Computed values

We ran HSE06-D3(BJ)//r²SCAN+rVV10 on the reaction NH2* + H* → NH3(g) (recombinative desorption) at two neighbouring top atoms (Ga-NH2 and Ga-H) on Al0.5Ga0.5N(0001) otherwise covered with H (3/4-monolayer H on the top-layer atoms, 1.02 nm² in-plane cell) (remark: not checked against measurements; one random arrangement of the alloy; the surface rearranged as it relaxed) and found that its desorption energy of the gaseous product is 1.93 eV. When an Al atom (in AlCl2; bonded to 2 Cl, and to 3 Co of the surface) of the adsorbed product of the step AlCl3 → AlCl2* + Cl* on bare Co(0001) (coverage 1.19 per nm²) is calculated with r²SCAN on r²SCAN+rVV10 geometries (remark: the product may have lower forms), the Bader charge of Al (ground state) is 1.86 e, the Bader charge of Al (with the core hole, counting its charge) is 1.03 e and the adsorbate's gain of Bader electrons with the core hole (which overstates the charge transfer) is 1.63. We ran HSE06 ΔSCF on r²SCAN geometries on a Zn atom (neighbours O at 1.89, 1.95, 2.09 and 2.14 Å; nearest metal Zn at 2.73 Å) in amorphous InGaZnO_x (In/Ga/Zn molar ratio 1/1/4) (sample 5, generated by quenching, no defect introduced) (remark: not checked against measurements; a learned potential made the glass) and found that its core-level Zn 2p binding-energy shift (relative to its element's mean in the defect-free film) is 0.29 eV. We ran optB88-vdW//rev-vdW-DF2 on the step Mo(C6H6)2* → Mo(cyclo[CCHCHCHCHCH])(C6H6)* + H* on Mo(110) at a CO precoverage of 9.1 × 10¹⁴ cm⁻² (A = 1.75 nm²) (remark: the same calculation in rev-vdW-DF2 missed its lab check on clean surfaces' barriers; the program warned about an electronic state; the barrier may be too low, as DFT didn't follow the whole path; DFT didn't follow the whole path) and found that its activation barrier from the adsorbed reactant is 0.74 eV. We ran DD-PBE0 on HSE06 geometries on Ge on Zr's site next to Ta on Zr's site in monoclinic ZrO2 (space group P21/c) (charge 0, spin 1/2, about C1 symmetry, nucleus: Zr with 7 O at 2.05 to 2.28 Å, 3.65 Å from the atom with the most spin) (remark: hardly checked against measurements for such a metal; this charge is never the stable one; the isotropic part lacks core polarization) and found that its axial ⁹¹Zr hyperfine coupling b (A∥ = a + 2b) is -1.45 MHz. We ran DD-PBE0 on amorphous indium gallium zinc oxide (In:Ga:Zn = 1:3:6 in atomic ratio) with interstitial hydrogen (154-atom supercell, sample 1, EF at the CBM, referenced to ½H2) (remark: a learned potential made the glass; the activation energy is too high, to judge by measurements) and found that its lowest formation energy plus long-range migration barrier (charge +1) is 0.81 eV. We ran optB86b-vdW on a WS2 stack of 6 layers with layer stacking AbA BcB CaC AbA CaC BcB, sites lettered from the bottom (stacking written from the bottom layer up, anion sites capitalized) (remark: not checked against measurements) and found that its calculated band gap is 1.1 eV. We ran r2SCAN on the Zr_Sc defect in cubic scandium(III) oxide (Sc site surrounded by 6 O atoms averaging 2.12 Å away, m_tot(q = +1) = 0 μB, m_tot(q = 0) = 1 μB) (remark: one charge is never the lowest (negative U); this method missed its lab check) and found that its transition level above valence band (+1/0) is 4.38 eV and its transition level below conduction band (+1/0) is 0.06 eV. We ran ωB97M-V//ωB97X-D3(BJ) on the gas-phase formation of HfHI3 and SiHCl2I from HfI4 and SiH2Cl2 via ligand exchange (remark: not checked against measurements; the saddle lies below the separated products) and found that its activation enthalpy at 298 K (from separated reactants, singlet path) is 98.9 kJ/mol. When an O atom (bonded to 1 In and 2 Ga at 1.82 to 2.05 Å) in a-InGaO (In:Ga = 1:5) (sample 6, generated by quenching, no defect introduced) is calculated with r2SCAN (remark: such values missed their lab check; a learned potential made the glass), the quadrupole coupling C_Q of ¹⁷O is 5.23 MHz and the field-gradient asymmetry η is 0.33. When the Cl_O defect in a-Ga-Zn-O (Ga/Zn = 1/1) (site: O, original bonds: O–Ga 1.83 Å, O–Ga 1.88 Å, O–Zn 1.99 Å) is calculated with HSE06 (relaxed in HSE06) (remark: a learned potential made the glass; not checked against measurements; one site in one model; includes a lasting rearrangement of the glass), the Fermi level, counted upwards from the conduction band minimum, at which the ion takes two electrons and parts into a neutral O vacancy and a distant ion (charge +1) is 0.41 eV. When one impact of a neutral 50 eV Ar atom on aminated monoclinic HfO2(001), with 3.8 bridging NH2 and 3.8 bridging OH per nm², after adding 3.8 HF per nm² (incident along the normal, on a line that passes 0.12 Å from F 0.3 Å above the top and 1.94 Å from Hf 0.8 Å below the top, slab at 0 K) is calculated with r²SCAN molecular dynamics (remark: the total energy wasn't well conserved; one trajectory, not a mean), the kinetic energy of the atoms that stay (at the run's end, after 343 fs) is 12.41 eV, the gain in potential energy (at the run's end, after 343 fs) is 16.38 eV and the energy carried off by the damping that stands for the surrounding solid (at the run's end, after 343 fs) is 18.22 eV. When Sn on In's site next to interstitial H in CuAu-I ordered InGaAs2 (space group P-4m2) (In and Ga in alternate (001) planes (the real alloy is mostly random), charge 0, atom: Sn with 1 H at 1.83 Å and 4 As at 2.61 to 2.88 Å, part of the defect) is calculated with r2SCAN, the Bader charge of Sn (ground state) is 0.97 e. We ran HSE06-D3(BJ) on r²SCAN+rVV10 geometries on one CO2 molecule on free-standing monolayer h-BN with a triangular 16-atom hole (ten B and six N) whose 12 rim atoms are replaced by O (the relaxed defect's two sides differ, and one is called the upper) (remark: r2SCAN+rVV10 missed its lab check on the few such cases measured) and found that its adsorption energy (in its physisorption well on the way in from above, negative if bound) is -0.243 eV. We ran PBEsol on r²SCAN geometries on the Ca_Si defect in NbSi2 (niobium disilicide) (space group P6222, no. 180) (Δμi ≤ 0 and vacancy E_f ≥ 0 as the only bounds on the rich limits, no limits from other compounds) (remark: not checked against measurements) and found that its solution energy (Nb-rich, Ca from bulk Ca) is 2.48 eV and its solution energy (Si-rich, Ca from bulk Ca) is 3.47 eV. When Hf (space group P63/mmc) (in tension along [10-10], other stresses relaxed) is calculated with RPBE (remark: the same calculation in r2SCAN missed its lab check; in r2SCAN an instability sets in before the peak), the ideal tensile strength (first peak of the true stress) is 11.9 GPa. When interstitial O in amorphous InGaZnO4 (cooled at 270 K/ps) (mean over sites) is calculated with r2SCAN (remark: a learned potential made the glass; not checked against measurements; it may sooner change its charge at most sites; a lower hop is often missed), the lowest single-hop barrier (charge 0, the O-O bond passes to another pair of O) is 1.01 eV. We ran HSE06 on an O vacancy near the interface of amorphous ZrO2 on amorphous Al2O3 (0.1 Å into the amorphous Al2O3 from interface 1, at a site bonded to 2 Al + 1 Zr) (remark: one site in one model; includes a wider rearrangement of the stack; not converged with the cell's size; a lower structure may be missing; this method missed its lab check) and found that its effective correlation energy U (charge +1) is -1.25 eV. When zinc blende Zn0.67Mg0.33O with Hf on 4.17% of the cation sites and compensating vacancies on 4.17% of the cation sites (stress-free, one quasi-random Zn28Mg16Hf2O48 cell) is calculated with r²SCAN+rVV10, the volume per cation site is 23.39 Å³. We ran r²SCAN+rVV10//rev-vdW-DF2 on the reaction MoI* → Mo* + I* on Mo/Si-terminated tetragonal MoSi2(110) (remark: this method puts whole depositions too far uphill) and found that its reaction energy (each species adsorbed separately) is 0.72 eV. When an O atom (bonded to 2 In and 1 Ga at 1.88 to 2.15 Å) in amorphous InGaZnO_x (In/Ga/Zn molar ratio 3/2/1) (sample 5, generated by quenching, no defect introduced) is calculated with HSE06 on r²SCAN geometries (remark: such values missed their lab check; a learned potential made the glass), the quadrupole coupling C_Q of ¹⁷O is 5.89 MHz. When Pt(MeCp)Me3 adsorbed on Ge(100)-(2×1), with one Cl on each dimer atom (coverage 0.78 per nm², intact) is calculated with rev-vdW-DF2//r²SCAN+rVV10 (remark: not checked against measurements), the adsorption energy (negative if bound) is -0.45 eV. When the Al_Sn–F_O center in rutile stannic oxide (space group P42/mnm, no. 136) (net charge +1, electron spin 1/2, roughly Cs local symmetry) is calculated with PBEsol on HSE06 geometries, the net spin on all the Al atoms is -0.01 electrons, the net spin on all the F atoms is 0.00 electrons, the net spin on all the O atoms is 1.03 electrons and the net spin on all the Sn atoms is -0.03 electrons. When the band of the bend of OH bonded to Si and Zr (mixed with the bend of OH bonded to Si; Si-O stretch of OH bonded to Si; one mode per cell) at the reacting site before the step Zr-O-H* + HfCl4 → Zr-O-HfCl3* + HCl (earlier: ZrCl4 binds at O-H and loses Cl as HCl, then H2O replaces the grafted group's Cl with OH, releasing HCl (three times)) on α-cristobalite SiO2(101) with 4.9 single silanols per nm² (1.6 nm² cell) is calculated with r²SCAN+rVV10 (remark: not checked against measurements), the infrared intensity (per cell, field normal to the surface) is 7.6 km/mol. We ran scalar-relativistic r²SCAN on an isolated Lu⁰–Lu⁰ atom pair (lowest electronic state found, classical scattering, repulsive part of the potential, vs. center-of-mass energy) (remark: not checked against measurements) and found that its momentum-transfer cross section (at 100 eV) is 5.03 Å², its momentum-transfer cross section (at 300 eV) is 3.36 Å², its momentum-transfer cross section (at 1000 eV) is 2.05 Å² and its momentum-transfer cross section (at 3000 eV) is 1.22 Å². We ran r²SCAN+rVV10 on RuCp2 adsorbed on bare GaP(110) (coverage 0.80 per nm², intact) (remark: this method missed its lab check) and found that its adsorption energy (negative if bound) is -0.70 eV. When an O atom (bonded to 1 In, 1 Ga and 2 Zn; 3.40 Å from the defect) at interstitial H (charge -1; as H on metal; nearest metals In at 1.8 Å, In at 1.9 Å, Zn at 2.7 Å, Zn at 3.0 Å and In at 3.2 Å) in amorphous InGaZnO_x (In/Ga/Zn molar ratio 2/1/1) is calculated with HSE06 on r²SCAN geometries (remark: such values missed their lab check; a learned potential made the glass; usually not the lowest form at this charge), the quadrupole coupling C_Q of ¹⁷O is 3.81 MHz. We ran r²SCAN+rVV10 on Si on Se's site in orthorhombic Sb2Se3 (space group Pnma) (on the 4c site with 3 Sb neighbours at a mean 2.87 Å) and found that its distance from the Si atom to its nearest neighbour, Se (charge +4) is 2.28 Å, its displacement of the Si atom from the lattice site (charge +4) is 1.32 Å, its distance from the Si atom to its nearest neighbour, Se (charge +2) is 2.33 Å, its displacement of the Si atom from the lattice site (charge +2) is 0.66 Å, its distance from the Si atom to its nearest neighbour, Se (charge 0) is 2.42 Å and its displacement of the Si atom from the lattice site (charge 0) is 0.83 Å. When amorphous Ga2O3 with one added water molecule (intact or forming two hydroxyl groups) (average over sites adjoining voids, EF set to the CBM, water-vapour reference) is calculated with HSE06 (relaxed in HSE06) (remark: a learned potential made the glass; not checked against measurements, and a related check on crystals missed; without dispersion), the formation energy (charge 0, as two hydroxyls) is -0.76 eV and the formation energy (charge 0, as a whole molecule) is -0.33 eV. When CH3CH2OH* on CH2CHCH2-precovered Rh(111), 3.0 CH2CHCH2 nm⁻² (A = 1.01 nm²) is calculated with rev-vdW-DF2, the net Bader charge on the adsorbate is -0.08 e, the work function change on adsorption is 0.19 eV and the highest harmonic wavenumber of the adsorbate is 3289 cm-1. We ran CCSD(T)//ωB97X-D3(BJ) on the protonolysis reaction Ta(CH3)3(OH)Cl(g) + H2O(g) → Ta(CH3)3(OH)2(g) + HCl(g) (remark: the same calculation in ωB97M-V missed its lab check on transition metals' reaction enthalpies) and found that its reaction enthalpy at 298 K is 18.4 kJ/mol. We ran RPBE//r²SCAN+rVV10 on the etch step *OH + *OH → *O + H2O(g) (H2O forming from OH and a neighbouring OH; once the site has reacted with 2 HCl) on bare tetragonal SrTiO3(001), TiO2-ended (1.21 nm² cell) (remark: not checked against measurements; the initial surface may have a lower form) and found that its activation barrier is 0.73 eV and its reverse barrier (from the adsorbed products) is 0.16 eV.